Computed values

Pt_Ni (next to 3 In and 6 Th) in hexagonal ThNiIn in P-62m (11.1% Pt substitution) was studied in r2SCAN+SOC, where its density of states N(E) averaged over approximately EF ± 0.4 eV equals 0.553 states/eV per atom.
The (010) surface of Sb4S3Te3 in C2/m (6.1 Å film) was studied in revPBE, where its VBM depth below vacuum equals 4.3 eV.
Within DFT-PBEsol, B6PN5 in P31m is found to have a calculated widest DOS gap near the Fermi level EF of 3.405 eV and a calculated E_LUMO − E_HOMO of 3.405 eV.
monoclinic HfZr5N6 in C2/m was studied in PET-OMAD-S (machine-learned potential), where its isotropic shear modulus μ (Hill approximation) equals 137.2 GPa, its VRH Young's modulus equals 346.7 GPa, its Poisson's ratio (Hill) equals 0.264, its longitudinal sound velocity vl (polycrystalline) equals 7.094 km s⁻¹, its transverse wave speed cT in a polycrystalline solid equals 4.019 km s⁻¹ and its Debye temperature from elastic constants equals 585.9 K.
tetragonal AlBN2 in P-4m2 was studied in rSCAN, where its calculated energy gap equals 3.6 eV.
Within DFT-r2SCAN, trigonal W2Cr2P3N in P3m1 is found to have a density of states N(E) averaged over approximately EF ± 0.4 eV of 0.473 states/eV per atom, a spin polarization around the Fermi energy of -3.62 % and a maximum local spin moment of 2.784 μ_B.
Within DFT-PBEsol, a (11-20)-oriented rhombohedral RuCo surface in R-3m (slab thickness = 6.5 Å) (remark: not the ground state; doubtful) is found to have a total magnetic moment per atom of 0.7 μB/atom.
trigonal MoSiC2 in P3m1 was studied in SevenNet-0 (machine-learned potential), where its C44 equals 29.79 GPa and its Poisson's ratio (Hill) equals 0.384.
Within DFT-PBEsol, a (11-20)-oriented trigonal Cu2InScO4 surface in P-3m1 (slab thickness = 4.9 Å) is found to have a specific surface energy of 1.1 J/m^2.
The (0001) surface of NaMo3Se3 in P63/m (11.2 Å film) was studied in DFT-PBE, where its workfunction equals 4.5 eV.
Within MACE-MPA-0 (machine-learned potential), a (1 0 0)-oriented tetragonal Ti3Pt2NiGe3 surface in I-4m2 (slab thickness = 6.2 Å) is found to have a specific surface energy of 1.6 J/m^2.
Within PET-OMat-S (machine-learned potential), a neutral W-on-Se antisite (site 1 of 3) in W3MoSe6Te2 in P-6m2 (36-atom cell, from the pure elements) (remark: doubtful: it includes the strain energy of another functional's geometry) is found to have a defect formation energy of 5.3 eV.